Simulation summary

formula  system  functional  remark  result
Pd at the coincidence heterointerface formed by Ta-terminated trigonal Ta2N(0001) and Cu(111)  area per solute 0.72 nm², supercell with 13:9 surface cells, rotation angle 13.9°, in-plane strains in Ta2N of -1.2% and -1.2%  r2SCAN meta-GGA  this method missed its lab check; an idealized interface, with no sites tried inside the Ta2N; the conductor would break within itself first  Rice-Wang change in the work of separation per solute atom (negative if embrittling) (solute on the Cu fracture surface) -0.12 eV; change in the work of separation per area (solute on the Cu fracture surface) -0.03 J/m²
C at the Σ5 (310)[001] symmetric tilt grain boundary in fcc Cu  one solute atom per 0.81 nm²  RPBE  only its sign in r2SCAN was checked against measurements  Rice-Wang change in the work of separation per solute atom (negative if embrittling) (solute at its most stable site on either fracture surface) -0.02 eV
Si substituting for Cu at the metastable form of the Σ5 (310)[001] symmetric tilt grain boundary in θ-CuAl2  one solute atom per 0.91 nm²  RPBE  not checked against measurements  Rice-Wang change in the work of separation per solute atom (negative if embrittling) (solute at its most stable site on either fracture surface) -0.62 eV
bcc Mo Σ19 (116)[1-10] symmetric tilt grain boundary containing Zn  solute coverage of one atom per 0.61 nm²  GGA-PBEsol  only its sign in r2SCAN was checked against measurements  Rice-Wang change in the work of separation per solute atom (negative if embrittling) (solute at its most stable site on either fracture surface) -0.82 eV
C at the Σ11 (113)[1-10] symmetric tilt grain boundary in fcc Ir  one solute atom per 0.86 nm²  RPBE  only its sign in r2SCAN was checked against measurements  Rice-Wang change in the work of separation per solute atom (negative if embrittling) (solute at its most stable site on either fracture surface) -1.56 eV
S at the Rh(111)/N-terminated wurtzite AlN(000-1) coincidence interface  area per solute 0.75 nm², supercell with 4:3 surface cells, rotation angle 30°, in-plane strains in AlN of -0.1% and -0.1%  GGA-PBEsol  the same calculation in r2SCAN missed its lab check; an idealized interface, with no sites tried inside the AlN; includes a transfer of charge that parted faces wouldn't have  Rice-Wang change in the work of separation per solute atom (negative if embrittling) (solute on the AlN fracture surface) -1.94 eV
interstitial H at the coincidence interface of Si-terminated CoSi2(111) with two sheets of graphene  one solute atom per 1.10 nm², matched at 3:7 surface cells, rotated by 10.9°, graphene strained by 0.1% and 0.1%  rev-vdW-DF2  the same calculation in r2SCAN missed its lab check; an idealized interface, with no sites tried inside the graphene  Rice-Wang change in the work of separation per solute atom (negative if embrittling) (solute on the CoSi2 fracture surface) 0.01 eV
interstitial carbon at the coincidence boundary between RuAl(110) and the Ti-terminated TiN(111) surface  area per solute 1.64 nm², supercell with 13:21 surface cells, rotation angle 11.3°, in-plane strains in TiN of 1.7% and -1.2%  r2SCAN meta-GGA  this method missed its lab check; an idealized interface, with no sites tried inside the TiN; the conductor would break within itself first  Rice-Wang change in the work of separation per solute atom (negative if embrittling) (solute on the TiN fracture surface) 0.59 eV; change in the work of separation per area (solute on the TiN fracture surface) 0.06 J/m²
tungsten substituted for silicon at the coincidence interface between silicon-terminated CoSi2(111) and beta-Si3N4(0001)  area per solute 0.49 nm², supercell with 4:1 surface cells, rotation angle 0°, in-plane strains in Si3N4 of -1.2% and -1.2%  GGA-PBEsol  the same calculation in r2SCAN missed its lab check; an idealized interface, with no sites tried inside the Si3N4; the fracture surfaces are metastable  Rice-Wang change in the work of separation per solute atom (negative if embrittling) (solute on the CoSi2 fracture surface) -0.31 eV
S substituting for Sc at the coincidence interface of Al3Sc(111) with Si-terminated 3C-SiC(111)  one solute atom per 1.16 nm², matched at 4:13 surface cells, rotated by 13.9°, SiC strained by 4.1% and 4.1%  RPBE  the same calculation in r2SCAN missed its lab check; an idealized interface, with no sites tried inside the SiC; the conductor would break within itself first  Rice-Wang change in the work of separation per solute atom (negative if embrittling) (solute on the Al3Sc fracture surface) 0.20 eV
interstitial O at the coincidence interface of tetragonal WSi2(110) with Si-terminated 3C-SiC(111)  one solute atom per 0.71 nm², matched at 4:9 surface cells, rotated by 0.2°, SiC strained by -1.7% and -2.5%  RPBE  the same calculation in r2SCAN missed its lab check; an idealized interface, with no sites tried inside the SiC  Rice-Wang change in the work of separation per solute atom (negative if embrittling) (solute on the WSi2 fracture surface) -0.59 eV
Ti substituting for Co at the coincidence interface of Si-terminated CoSi2(111) with Ta-terminated WC-type TaN(0001)  area per solute 0.86 nm², supercell with 7:12 surface cells, rotation angle 10.9°, in-plane strains in TaN of -2.2% and -2.2%  RPBE  the same calculation in r2SCAN missed its lab check; an idealized interface, with no sites tried inside the TaN; the conductor would break within itself first  Rice-Wang change in the work of separation per solute atom (negative if embrittling) (solute on the TaN fracture surface) 1.35 eV
interfacial S in the Rh(111)/bcc-Ta(110) coincidence-lattice supercell  one solute atom per 0.75 nm², with Ta strained -0.4% and -2.4% to fit a 6:5 surface-cell match at 19.5° rotation  r2SCAN meta-GGA  this method missed its lab check; an idealized interface, with no sites tried inside the Ta; the host has moments that may be an artifact; the conductor would break within itself first  Rice-Wang change in the work of separation per solute atom (negative if embrittling) (solute on the Ta fracture surface) -3.67 eV; change in the work of separation per area (solute on the Ta fracture surface) -0.78 J/m²
Mn substituting for Al at the Σ3 (111)[1-10] symmetric tilt grain boundary in CsCl-type RhAl  one solute atom per 0.61 nm²  RPBE  not checked against measurements; the fracture surfaces are metastable  Rice-Wang change in the work of separation per solute atom (negative if embrittling) (solute at its most stable site on either fracture surface) -0.05 eV
N impurity at the Σ5 (210)[001] symmetric tilt grain boundary in face-centered cubic Rh  solute coverage of one atom per 0.81 nm²  r2SCAN meta-GGA  only its sign was checked against measurements; the host has moments that may be an artifact  Rice-Wang change in the work of separation per solute atom (negative if embrittling) (solute at its most stable site on either fracture surface) -1.18 eV; change in the work of separation per area (solute at its most stable site on either fracture surface) -0.23 J/m²
Cu at the coincidence interface of Al(111) with Al2-terminated α-Al2O3(0001)  area per solute 0.83 nm², supercell with 3:1 surface cells, rotation angle 30°, in-plane strains in Al2O3 of 2.8% and 2.8%  GGA-PBEsol  the same calculation in r2SCAN missed its lab check; an idealized interface, with no sites tried inside the Al2O3; the interface's composition is only metastable; the fracture surfaces are metastable; the conductor would break within itself first  Rice-Wang change in the work of separation per solute atom (negative if embrittling) (solute on the Al2O3 fracture surface) 0.52 eV
interfacial Ta in the Ru(0001)/Ti(0001) coincidence cell  one solute atom per 1.01 nm², with Ti strained 2.2% and 2.2% to fit a 16:13 surface-cell match at 13.9° rotation  GGA-PBEsol  the same calculation in r2SCAN missed its lab check; an idealized interface, with no sites tried inside the Ti; the conductor would break within itself first  Rice-Wang change in the work of separation per solute atom (negative if embrittling) (solute on the Ru fracture surface) -0.23 eV
Mn at the coincidence interface of Cu(111) with N-terminated WC-type TaN(0001)  one solute atom per 0.66 nm², matched at 4:3 surface cells, rotated by 30°, TaN strained by -0.6% and -0.6%  GGA-PBEsol  the same calculation in r2SCAN missed its lab check; an idealized interface, with no sites tried inside the TaN; the fracture surfaces are metastable  Rice-Wang change in the work of separation per solute atom (negative if embrittling) (solute on the Cu fracture surface) 1.06 eV
Cu substituting for Ni at the Σ7 (321)[-111] symmetric tilt grain boundary in CsCl-type NiAl  one solute atom per 0.92 nm²  RPBE  not checked against measurements  Rice-Wang change in the work of separation per solute atom (negative if embrittling) (solute at its most stable site on either fracture surface) -0.19 eV
interfacial Al in the Mo(110)/N-TiN(111) coincidence interface (N-terminated TiN)  area per solute 0.98 nm², supercell with 14:13 surface cells, rotation angle 0.8°, in-plane strains in TiN of 0.2% and -2.7%  GGA-PBEsol  the same calculation in r2SCAN missed its lab check; an idealized interface, with no sites tried inside the TiN; the fracture surfaces are metastable  Rice-Wang change in the work of separation per solute atom (negative if embrittling) (solute on the TiN fracture surface) -2.00 eV
interstitial H at the coincidence interface of Si-terminated CoSi2(111) with bcc Ta(110)  one solute atom per 1.22 nm², matched at 5:8 surface cells, rotated by 24.7°, Ta strained by 0.5% and -1.5%  GGA-PBEsol  the same calculation in r2SCAN missed its lab check; an idealized interface, with no sites tried inside the Ta; the conductor would break within itself first  Rice-Wang change in the work of separation per solute atom (negative if embrittling) (solute on the CoSi2 fracture surface) -0.14 eV
interstitial O at the Σ11 (113)[1-10] symmetric tilt grain boundary in fluorite NiSi2  solute coverage of one atom per 0.72 nm²  r2SCAN meta-GGA  not checked against measurements  Rice-Wang change in the work of separation per solute atom (negative if embrittling) (solute at its most stable site on either fracture surface) -0.56 eV; change in the work of separation per area (solute at its most stable site on either fracture surface) -0.12 J/m²; free-surface segregation energy from an interstitial site in bulk NiSi2 (negative if bound) (solute at its most stable site on either fracture surface) -2.32 eV
interstitial carbon at the commensurate interface between C54-phase TiSi2(001) and titanium-terminated TiN(111)  1 solute per 1.38 nm², 7:19 surface-cell coincidence, twist 4.2°, TiN strain -3.1% and -3.6%, axes set so that a < b < c  RPBE  the same calculation in r2SCAN missed its lab check; an idealized interface, with no sites tried inside the TiN; the host has moments that may be an artifact; the interface was relaxed in a higher electronic state; the conductor would break within itself first  Rice-Wang change in the work of separation per solute atom (negative if embrittling) (solute on the TiSi2 fracture surface) -0.02 eV
O at the coincidence-lattice interface between Ir(111) and Si-terminated 3C-SiC(111)  area per solute 0.77 nm², supercell with 4:3 surface cells, rotation angle 30°, in-plane strains in SiC of 1.9% and 1.9%  RPBE  the same calculation in r2SCAN missed its lab check; an idealized interface, with no sites tried inside the SiC; the conductor would break within itself first; includes a transfer of charge that parted faces wouldn't have  Rice-Wang change in the work of separation per solute atom (negative if embrittling) (solute on the SiC fracture surface) -3.17 eV
S substituting for Mo at the (103)[010] symmetric tilt grain boundary in C11b MoSi2  one solute atom per 0.99 nm²  RPBE  not checked against measurements  Rice-Wang change in the work of separation per solute atom (negative if embrittling) (solute at its most stable site on either fracture surface) -4.92 eV
Re at the coincidence interface of Mo(110) with N-terminated WC-type TaN(0001)  one solute atom per 1.05 nm², matched at 15:14 surface cells, rotated by 0.4°, TaN strained by 1.4% and -0.7%  r2SCAN meta-GGA  this method missed its lab check; an idealized interface, with no sites tried inside the TaN; the fracture surfaces are metastable; may not be fully relaxed  Rice-Wang change in the work of separation per solute atom (negative if embrittling) (solute on the TaN fracture surface) 0.95 eV; change in the work of separation per area (solute on the TaN fracture surface) 0.14 J/m²
interstitial B at the Σ5 (210)[001] symmetric tilt grain boundary in RuAl with the CsCl structure  solute coverage of one atom per 1.19 nm²  r2SCAN meta-GGA  not checked against measurements; the host has moments that may be an artifact  Rice-Wang change in the work of separation per solute atom (negative if embrittling) (solute at its most stable site on either fracture surface) -0.20 eV; change in the work of separation per area (solute at its most stable site on either fracture surface) -0.03 J/m²; free-surface segregation energy from an interstitial site in bulk RuAl (negative if bound) (solute at its most stable site on either fracture surface) -1.40 eV
H solute atom at a CSL interface of Mo(110) and Ru(0001)  one solute atom per 1.05 nm², with Ru strained 3% and 0.9% to fit a 15:16 surface-cell match at 24.7° rotation  r2SCAN meta-GGA  this method missed its lab check; an idealized interface, with no sites tried inside the Ru  Rice-Wang change in the work of separation per solute atom (negative if embrittling) (solute on the Mo fracture surface) -0.89 eV; change in the work of separation per area (solute on the Mo fracture surface) -0.14 J/m²
N at the [1-100](11-24) STGB in hcp Ru (tilt axis [1-100], boundary plane (11-24))  solute coverage of one atom per 0.65 nm²  RPBE  only its sign in r2SCAN was checked against measurements  Rice-Wang change in the work of separation per solute atom (negative if embrittling) (solute at its most stable site on either fracture surface) -1.09 eV
interstitial C at the coincidence interface of NiAl(110) with Ru(0001)  one solute atom per 0.93 nm², matched at 8:15 surface cells, rotated by 30°, Ru strained by -0.2% and -2.2%  GGA-PBEsol  the same calculation in r2SCAN missed its lab check; an idealized interface, with no sites tried inside the Ru; the conductor would break within itself first  Rice-Wang change in the work of separation per solute atom (negative if embrittling) (solute on the Ru fracture surface) -0.34 eV
interstitial N at the metastable form of the coincidence interface of Si-terminated NiSi2(111) with O-terminated α-quartz SiO2(0001)  one solute atom per 0.88 nm², matched at 7:4 surface cells, rotated by 19.1°, SiO2 strained by 2.4% and 2.4%  GGA-PBEsol  the same calculation in r2SCAN missed its lab check; an idealized interface, with no sites tried inside the SiO2; the partner has distorted; the clean interface may be only metastable; the fracture surfaces are metastable; the conductor would break within itself first; the bare oxygen-rich face may have a lower form  Rice-Wang change in the work of separation per solute atom (negative if embrittling) (solute on the NiSi2 fracture surface) -0.20 eV
W at the coincidence interface of Ru(0001) with Ti-terminated TiN(111)  one solute atom per 1.01 nm², matched at 16:13 surface cells, rotated by 13.9°, TiN strained by 0.3% and 0.3%  RPBE  the same calculation in r2SCAN missed its lab check; an idealized interface, with no sites tried inside the TiN; the conductor would break within itself first  Rice-Wang change in the work of separation per solute atom (negative if embrittling) (solute on the Ru fracture surface) -0.30 eV